Within r2SCAN+rVV10, AgCr2F8Na (Immm, no. 71) is found to have a maximum site-projected spin moment of 2.363 Bohr magnetons.